Calculated properties

Formula	Functional	Mean atomic volume [A^3/atom]
delafossite PtCoO2	MACE-MPA-0 (machine-learned potential)	10.9